{"compound": "the reaction MoCl3* → MoCl2* + Cl* on Si-terminated Mo3Si(110) precovered with 17.7 Si per nm²", "system": "1.35 nm² cell", "method": "r2SCAN+rVV10//rev-vdW-DF2", "remark": "the same calculation in rev-vdW-DF2 missed its lab check on clean surfaces' barriers; the surface itself rearranges; the search may have missed a lower arrangement of the layer; the clean surface's value is doubtful", "transition-state destabilisation relative to the clean surface, both energies referenced to the gas (positive = less stable) [eV]": 0.28}
{"compound": "short-circuited TiN(111)/ZrO2(001)/TiN(111) capacitor with a polar Pca2_1 film and Ti-terminated electrodes", "system": "8 cation planes thick, rock-salt TiN strained to fit the film, abrupt single-domain model, polarization counted from cubic fluorite, with 1/2 H added for each outermost cation at its top interface, polarized toward the top interface", "method": "spin-polarized r2SCAN+rVV10 on geometries relaxed without spin", "remark": "the same calculation in HSE06 missed its lab check", "n-type SBH (polarization away from the interface) [eV]": 0.87, "Φn (P pointing toward the interface) [eV]": 0.66, "Schottky barrier for holes ΦBp (P away from the contact) [eV]": 3.54, "EF − EV at the interface that the polarisation points towards [eV]": 3.76}
{"compound": "ZrC", "space_group": "Fm-3m", "system": "dissolved Bi, rich limits set by the pure elements or spontaneous vacancies, ignoring other compounds", "method": "RPBE on r2SCAN geometries", "remark": "the same calculation in r2SCAN missed its lab check; this route is in doubt", "equilibrium activation energy Q for diffusion via Zr vacancies in the Zr-rich limit, measured from its lowest-energy site [eV]": 9.72, "equilibrium activation energy for diffusion by the Zr vacancy mechanism, relative to its most stable site (C-rich limit) [eV]": 8.09}
{"compound": "Ti2AlC", "space_group": "P63/mmc", "system": "interstitial V", "method": "optB86b-vdW on r2SCAN geometries", "remark": "not checked against measurements", "E_sol(V) vs. bulk V [eV]": 2.19}
{"compound": "rock salt AlN with Be on 4.17% of the cation sites and Sn on 4.17% of the cation sites", "system": "stress-free, one quasi-random Al44Be2Sn2N48 cell", "method": "DFT-LDA", "remark": "not checked against measurements", "a lattice parameter [Å]": 4.037}
{"compound": "amorphous Ga-Zn oxide (Ga:Zn = 2:1)", "system": "Ga atom (neighbours O at 1.95, 1.95, 1.96 and 1.99 Å; H at 1.69 Å; nearest metal Ga at 2.67 Å; 1.69 Å from the defect) at an O vacancy with one H 2.0 Å away (charge -1; as H on metal; the missing O was bonded to 2 Ga and 2 Zn; the metals nearest to the vacant site are Ga at 1.5 Å, Zn at 1.6 Å, Ga at 2.0 Å, Zn at 2.7 Å and Zn at 2.8 Å)", "method": "HSE06 ΔSCF on r2SCAN geometries", "remark": "not checked against measurements; a learned potential made the glass; metals trap two of the electrons; without the cell's charged background, about 0.2 eV higher per unit of positive charge", "Ga 2p XPS binding energy shift vs. the mean over Ga atoms in the defect-free film [eV]": -0.48}
{"compound": "boron diffusion from below toward the Nb(110) surface", "system": "1.6 × 10¹⁴ B atoms/cm², migration from the most favorable site 2.15–4.3 Å deep to the most favorable one no deeper than 2.15 Å", "method": "RPBE on rescaled rev-vdW-DF2 geometries", "remark": "not checked against measurements", "ZPE-uncorrected overall barrier [eV]": 1.14}
{"compound": "single Bi adatom at a type-A step edge (square microfacet) of Ru(0001)", "method": "GGA-PBEsol", "remark": "the same calculation in r2SCAN+rVV10 missed its lab check on barriers", "upper-terrace surface diffusion activation energy, hop mechanism [eV]": 0.140, "energy barrier for hops parallel to the step, at its lower edge [eV]": 0.475, "activation energy for hopping down over the step edge, starting at the upper edge [eV]": 0.443, "Ehrlich–Schwöbel barrier via hopping (saddle-point energy at the step minus that on the terrace) [eV]": 0.401}
{"compound": "Al(EtCp)(CH3) adsorbed on Al-terminated NiAl(100)", "method": "rev-vdW-DF2", "remark": "an adsorbate's ring lies on the surface, and has nearly left its metal; some starts fell apart, so it may be short-lived", "q_ads (Bader) [e]": -2.29, "work function change upon adsorption at one adsorbate per 1.0 nm² [eV]": 0.19, "top harmonic vibrational frequency of the adsorbed species [cm^-1]": 3008}
{"compound": "amorphous InGaO_x (In/Ga = 3/1)", "system": "In atom (bonded to 5 O; to 6 O without the defect; 3.61 Å from the defect) at an O vacancy (charge +2; the missing O was bonded to 2 In and 2 Ga; nearest metals Ga at 2.2 Å, Ga at 2.3 Å, In at 2.3 Å, In at 2.4 Å and Ga at 3.6 Å)", "method": "HSE06 on r2SCAN geometries", "remark": "such values missed their lab check, which had only other elements; a learned potential made the glass", "C_Q(¹¹⁵In) [MHz]": 309}
{"compound": "monoclinic ZrO2, space group P21/c, with Zn on 3.12% and W on 3.12% of cation sites", "system": "zero stress, one Zr30ZnWO64 special quasirandom structure (SQS)", "method": "DFT-LDA", "remark": "not checked against measurements", "energy referenced to the polar Pca21 structure [meV per formula unit]": -36.5}
{"compound": "Ta4N5", "space_group": "I4/m", "system": "substitutional Ni impurity at the N site, most stable of the symmetry-inequivalent sites", "method": "optB86b-vdW on r2SCAN geometries", "remark": "not checked against measurements", "Ni impurity formation energy, referenced to bulk Ni and N2 [eV]": 3.12}
{"compound": "substitutional Zr–V_Al pair diffusion along the Σ3 (112)[1-10] symmetric tilt grain boundary in CsCl-type IrAl", "method": "RPBE", "remark": "not checked against measurements", "ΔE_seg (reference: same defect in bulk IrAl, negative = segregation favored) [eV]": -0.67}
{"compound": "reaction Al(N(CH3)2)(Me-amd)* → Al(Me-amd)* + N(CH3)2* on Al/Cu-terminated θ-CuAl2(101)", "system": "Me-amd: N,N'-dimethylacetamidinate", "method": "r2SCAN+rVV10//rev-vdW-DF2", "remark": "the same calculation in rev-vdW-DF2 missed its lab check", "energy barrier for the surface reaction from the adsorbed initial state [eV]": 0.83}
{"compound": "NbF5 adsorbed on the N(CH3)2-precovered Si-terminated NbSi2(10-12) surface (3.3 N(CH3)2/nm²)", "system": "cell cross-section 1.53 nm^2", "method": "RPBE//rev-vdW-DF2", "remark": "the same calculation in rev-vdW-DF2 missed its lab check on clean surfaces; the surface itself rearranges; an adsorbed state may be short-lived; the search may have missed a lower arrangement of the layer", "ΔE_ads (negative for stable adsorption) [eV]": 0.86}
{"compound": "amorphous InZnO_x (In/Zn = 1/1)", "system": "O atom (bonded to 2 In and 1 Zn; 2.92 Å from the defect) at an O vacancy holding one H (charge +1; as H on metal; the missing O was bonded to 2 In and 2 Zn; nearest metals Zn at 1.9 Å, In at 2.1 Å, In at 2.2 Å, Zn at 2.3 Å and Zn at 3.0 Å)", "method": "r²SCAN", "remark": "not checked against measurements; a learned potential made the glass; without the cell's charged background, about 0.2 eV higher per unit of positive charge; with the core hole its sign may differ", "initial-state O 1s core-level binding energy shift relative to the O average in the defect-free film [eV]": -0.16, "initial-state O 1s core-level shift (CLS) from the same atom's binding energy in the pristine structure [eV]": -0.01}
{"compound": "molybdenum phosphide", "space_group": "P-6m2", "system": "suspended 1.66 nm diameter [10-10]-oriented nanowire, wire stoichiometry Mo42P42, 84 atoms in the 1D unit cell", "method": "RPBE on rescaled r2SCAN geometries", "remark": "this method missed its lab check on elements' work functions", "workfunction ϕ [eV]": 4.22}
{"compound": "molybdenum disilicide", "space_group": "I4/mmm", "system": "Os diffusing by the vacancy mechanism, Mo-site substitutional–vacancy pair, vacancy also on the Mo site", "method": "RPBE on r2SCAN geometries", "remark": "the same calculation in r2SCAN missed its lab check; may not be converged with the cell's size; an upper bound", "extrinsic diffusion activation energy (fixed vacancy concentration) [eV]": 5.62}
{"compound": "a single Ag adatom on Si(111), with one F on each top Si atom", "method": "HSE06//r2SCAN+rVV10", "remark": "the same calculation in r2SCAN+rVV10 missed its lab check on barriers; an idealized termination", "lowest hopping diffusion barrier [eV]": 0.108}
{"compound": "gaseous CrO2Cl2", "system": "name: dichlorodioxochromium", "method": "binary-encounter-Bethe (BEB) theory on G0W0 levels//ωB97X-D3(BJ)", "remark": "not checked against measurements", "15 eV total electron ionisation (EI) cross-section [Å²]": 1.00, "20 eV total electron ionisation (EI) cross-section [Å²]": 3.77, "30 eV total electron ionisation (EI) cross-section [Å²]": 7.65, "50 eV total electron ionisation (EI) cross-section [Å²]": 11.2, "70 eV total electron ionisation (EI) cross-section [Å²]": 12.2, "100 eV total electron ionisation (EI) cross-section [Å²]": 12.2}
{"compound": "gaseous IrHCl", "system": "name: chlorohydridoiridium", "method": "binary-encounter-Bethe (BEB) theory on G0W0 levels//ωB97X-D3(BJ)", "remark": "not checked against measurements", "70 eV total electron ionisation (EI) cross-section [Å²]": 11.3, "100 eV total electron ionisation (EI) cross-section [Å²]": 10.9, "200 eV total electron ionisation (EI) cross-section [Å²]": 8.49, "500 eV total electron ionisation (EI) cross-section [Å²]": 4.95, "1000 eV total electron ionisation (EI) cross-section [Å²]": 2.99}
{"compound": "reactant complex (RC) for the ligand-exchange reaction MoHCl4 + BH3 → MoH2Cl3 + BH2Cl in the gas phase", "system": "in the doublet electronic state", "method": "ωB97X-V", "distance between the B and Cl atoms that become bonded in the reaction [Å]": 3.14, "Mayer bond order of the new B–Cl bond made by the reaction": 0.00}
{"compound": "diamond-cubic germanium", "space_group": "Fd-3m", "system": "Ga on a lattice site next to N on a lattice site, at the measured lattice, charge 0, atom: Ge with 1 N at 2.08 Å and 3 Ge at 2.50 to 2.52 Å, 2.1 Å from the defect", "method": "r²SCAN", "net Bader charge on Ge in the ground state [e]": 0.39, "defect-induced change in the Bader charge on germanium [e]": 0.39}
{"compound": "4H polytype SiC(11-20), adsorbed O coverage 29.8 nm⁻² on the initially clean surface", "system": "reaction 1/2 O2(g) → O(surface), 1.07 nm^2 surface supercell", "method": "rev-vdW-DF2//r2SCAN+rVV10", "remark": "r2SCAN+rVV10 missed its lab check on metals; a rebuilt layer, which a real surface needn't reach", "integral reaction energy at this coverage, averaged from zero coverage [eV]": -3.38, "average reaction energy from 22.4 per nm² to this coverage [eV]": -3.01}
{"compound": "formation of MoBr* and NH3* from Mo(NH3)Br* on the Mo/N-terminated (001) facet of β-phase Mo2N", "method": "RPBE//rev-vdW-DF2", "energy barrier for the surface reaction from the adsorbed initial state [eV]": 0.48}
{"compound": "amorphous In-Ga oxide (In:Ga = 1:2)", "system": "Ga atom (bonded to 5 O; 3.77 Å from the defect) at an O vacancy holding one H (charge -1; as H on metal; the missing O was bonded to 3 In and 1 Ga; nearest metals Ga at 1.8 Å, In at 2.2 Å, In at 2.4 Å, In at 2.7 Å and Ga at 2.8 Å)", "method": "r²SCAN", "remark": "not checked against measurements; a learned potential made the glass; metals trap two of the electrons, and in HSE06 such forms are almost never as stable as charge +1; includes a lasting rearrangement of the glass; without the cell's charged background, about 0.2 eV higher per unit of positive charge; with the core hole its sign may differ", "initial-state Ga 1s core-level binding energy shift relative to the Ga average in the defect-free film [eV]": 0.16, "initial-state Ga 1s core-level shift (CLS) from the same atom's binding energy in the pristine structure [eV]": 0.05}
{"compound": "Ga2O3 in the amorphous state", "system": "O atom (bonded to 3 Ga; 3.70 Å from the defect) at interstitial H (charge -1; as H on metal; nearest metals Ga at 1.6 Å, Ga at 1.8 Å, Ga at 2.8 Å, Ga at 2.8 Å and Ga at 3.0 Å)", "method": "r²SCAN", "remark": "such values missed their lab check; a learned potential made the glass; usually not the lowest form at this charge; includes a lasting rearrangement of the glass", "nuclear quadrupole coupling constant C_Q of ¹⁷O [MHz]": 4.64, "η (EFG)": 0.42}
{"compound": "sphalerite zinc selenide", "system": "substitutional P impurity at the Se site, charge -1, atom: Se with 4 Zn at 2.44 to 2.50 Å, 4.0 Å from the defect", "method": "HSE06 ΔSCF on r2SCAN geometries", "remark": "such values missed their lab check, which had only other elements", "Se 3d XPS chemical shift relative to the defect-free host [eV]": -0.41}
{"compound": "the reaction TiI4(g) + 10 SiH2I2(g) → TiSi2(s) + 8 SiHI3(g) + 6 H2(g)", "method": "ωB97M-V with measured sublimation enthalpies and rev-vdW-DF2's formation energy of the solid", "remark": "this method missed its lab check", "ΔrH(298 K) [eV]": -1.38}
{"compound": "zinc-blende gallium phosphide", "space_group": "F-43m", "system": "substitutional Se impurity at the P site, minimum-energy configuration at every charge state", "method": "HSE", "remark": "not checked against measurements", "defect relaxation volume in charge state +1 at EF = E_VBM [Å3]": 7.6, "relaxation volume in charge state +1 with the Fermi level at the conduction band minimum [Å3]": 4.4, "dE_f/dε_∥ ((001) biaxial strain, tension positive, charge state +1, EF = E_VBM) [meV/%]": -47, "dE_f/dε (uniaxial stress ∥ [110], tensile ε > 0, q = +1, EF = E_VBM) [meV/%]": -23}
{"compound": "hydroxyl-terminated α-Al2O3(0001) at a bridging OH coverage of 15.3 nm⁻²", "system": "Al atom (bonded to 3 O and Al of the surface) of the adsorbed product of the step O-H* + (O)2AlEt* → (O)3Al* + C2H6 (earlier: AlEt3 monomer binds at O-H and loses Et as C2H6, then the grafted group loses Et as C2H6 to another O-H), 0.73 nm⁻² coverage", "method": "PBEsol ΔSCF on r2SCAN+rVV10 geometries", "remark": "its lab check passed, but had no case like this; the product may have lower forms", "Al 2p3/2 chemical shift referenced to the substrate's own Al 2p3/2 line [eV]": -0.05}
{"compound": "rutile (titanium dioxide)", "system": "substitutional Mg impurity at the Ti site next to an O-site vacancy, charge +1, spin 1/2, about C1 symmetry, nucleus: O with 3 Ti at 1.92 to 2.10 Å, 2.59 Å from the atom with the most spin", "method": "r2SCAN on HSE06 geometries", "remark": "this charge is never the stable one; in a test radical the isotropic part was over 25% off the all-electron value", "¹⁷O Fermi contact term [MHz]": -13.1, "A_dip(¹⁷O) (A∥ = A_iso + 2A_dip) [MHz]": -10.9}